Simulation summary

When AlIrLi2 [I4/mmm, no. 139] is calculated with PET-OMat-S (machine-learned potential), the volume is 13.9 Å³ per atom. When SrTiO3 [Amm2, no. 38] is calculated with PBEsol+U, the energy relative to the P4mm structure is 0.000 meV/atom. When InAl7As8 [Pmm2, no. 25] is calculated with HSE06, the calculated smallest direct gap is 2.000 eV and the hole mass (harmonic mean over directions) is 0.277 m_e. When NbCrIr6 [P4/mmm, no. 123] is calculated with PBEsol+DMFT, the largest lasting moment of a d shell in the paramagnet is 1.480 μB, the largest instantaneous moment of a d shell is 2.486 μB and the mass enhancement of the quasiparticles is 1.905. We ran HISS on TaNbRu4 [P-3m1] and found that its calculated band gap is 0.00 eV. We ran HSE06 on Al8N4AsP3 [Cm] (+2.25% uniaxial strain along [010], other dimensions held) and found that its calculated smallest direct gap is 0.824 eV, its energy relative to the unstrained cell is 5.130 meV/atom and its uniaxial stress, positive in tension is 4.886 GPa. When In8AlGaP6Sb4 [C2] (+1.5% shear strain between [100] and [010]) is calculated with PBEsol, the energy relative to the unstrained cell is 0.670 meV/atom and the shear stress is 0.517 GPa. We ran vdW-DF-C09 on KAs4N3O6 [P6/mmm, no. 191] (remark: doubtful: it includes the strain energy of another functional's geometry) and found that its formation energy is -0.94 eV per atom. We ran MS-B86bl on HfTaW2Ge2 [P4mm, no. 99] and found that its formation energy is -0.21 eV per atom. When Ge3Si3N8 [R3, no. 146] (uniaxial strain ∥ [0001]: +3%, transverse dimensions constant) is calculated with HSE06, the calculated band gap is 4.32 eV. When Cd3Zn2STe4 [Cm, no. 8] (under 1 GPa pressure) is calculated with GLLB-SC, the calculated smallest direct gap is 1.456 eV. We ran PET-MAD-S 1.6 (machine-learned potential) on Ni12AlP3 [P4/mmm] (-1.6% biaxial strain in the (100) plane) and found that its volume is 10.2 Å³ per atom. We ran r2SCAN on Zr6CrSb2 [P-62m, no. 189] and found that its bulk modulus is 115 GPa. When Fe13Ni [Amm2, no. 38] is calculated with PBEsol (remark: doubtful), the longest distance from Fe to its first shell of neighbours is 2.496 Å. We ran rev-vdW-DF2 on VOH3 [Aem2, no. 39] and found that its density is 2.114 g/cm³, its mean distance to the nearest neighbour is 1.389 Å, its lattice constant a is 4.875 Å, its lattice constant b is 8.404 Å, its lattice constant c is 5.365 Å and its mean distance from the H site to its first shell of neighbours is 1.136 Å. We ran PET-OMAD-S (machine-learned potential) on Mg3Zn5S6Te2 [P3m1] and found that its volume is 22.6 Å³ per atom.